Calculated properties

We ran r2SCAN+rVV10 on FrInTe in Cmcm and found that its mean atoms-in-molecules (AIM) basin volume for Fr is 45.0 Å^3, its mean atoms-in-molecules (AIM) basin volume for In is 31.8 Å^3 and its mean atoms-in-molecules (AIM) basin volume for Te is 51.1 Å^3.

We ran r2SCAN meta-GGA on the 119Sn Mössbauer spectrum of Sc<sub>2</sub>Ni<sub>2</sub>Sn<sub>3</sub> in Cmcm and found that its average isomer shift relative to CaSnO<sub>3</sub> or SnO<sub>2</sub> is 1.83 mm/s.

We ran r2SCAN meta-GGA on Mn<sub>3</sub>Al in Fm-3m and found that its magnetic moment on the aluminum atom is -0.09 μ_B.

We ran r2SCAN shifted to the HSE06 gap on Ba2ZrGeO6 in Fm-3m and found that its refractive index n (λ → ∞) is 2.03, its optical permittivity ε<sub>opt</sub> is 4.13, its refractive index at a wavelength of 589 nm is 2.07, its Abbe number V<sub>d</sub> is 42, its direct absorption onset at α = 1 μm⁻¹ is 5.92 eV and its theoretical offset of the absorption onset above the band gap is 0.32 eV.